Calculated properties

Mg2FeTaO6 in R3, No. 146 by r2SCAN+U -> mass per unit volume 5.98 g/cm³, formation energy ΔE_cp relative to the most competing phases 29 meV atom⁻¹
Hf6Rh16Si7 in Fm-3m, No. 225 by r2SCAN -> net spin moment 0.00 μB per atom
Zr3Ni4Sb4 in I-42m by HSE06 -> theoretical band gap E_g 0.84 eV
Ta5RuB4 in P4/m, No. 83 by PBE -> formation enthalpy -0.66 eV/atom
CsRu(PO4)2 in C2/m, No. 12 by r2SCAN -> formation enthalpy -1.99 eV/atom
LiCuFe2S4 in Pc by r2SCAN -> net spin moment 0.00 μB per atom
rock salt ZrSe in Fm-3m, No. 225 by r2SCAN+rVV10 -> net spin moment 0.00 μB per atom
RbCrCl3 in Cc, No. 9 by r2SCAN+U -> cell volume per atom 26.3 A^3/atom
Sr2CrSbO6 in Fm-3m by r2SCAN+U -> mass per unit volume 6.02 g/cm³, formation energy ΔE_cp relative to the most competing phases 8 meV atom⁻¹
Al2TeS2 in I41md, No. 109 by r2SCAN+rVV10 -> mass per unit volume 3.24 g/cm³, formation energy ΔE_cp relative to the most competing phases -8 meV atom⁻¹, atomisation energy per atom 4.25 eV/atom
AcBiTe in Pnma, No. 62 by HSE06 -> theoretical minimum direct band gap 1.07 eV
UMn2P2 in Pnma by r2SCAN -> formation enthalpy -0.81 eV/atom
TlBe2F5 in P321, No. 150 by r2SCAN+rVV10 -> mass per unit volume 4.81 g/cm³, formation energy ΔE_cp relative to the most competing phases 2 meV atom⁻¹, atomisation energy per atom 4.96 eV/atom
NaBO2 (sodium metaborate) in P21/c, No. 14 by PBEsol -> net spin moment 0.00 μB per atom
SrAl2Te4 in I422, No. 97 by PBE -> mass per unit volume 4.54 g/cm³, formation energy ΔE_cp relative to the most competing phases 13 meV atom⁻¹, atomisation energy per atom 3.43 eV/atom
Ac2InSe4Br in Pbam by HSE06 -> theoretical band gap E_g 1.51 eV